1. Zr3Si in P42/n, (1 0 0) surface plane, 10.9 Å film: DFT (PBEsol) surface energy 2.1 J m⁻²
2. B1 lead selenide, (1 1 0) surface plane, 8.8 Å film: RPBE (remark: doubtful: it includes the strain energy of another functional's geometry) surface energy 0.1 J m⁻²
3. CoAuZn2 in P4/mmm, (110) surface, 4.4 Å film: DFT (PBE) surface energy 0.9 J m⁻²
4. ordered In0.5Al0.5Bi in R-3m, (11-20) surface plane, 6.4 Å film: DFT (PBE) surface energy 0.4 J m⁻²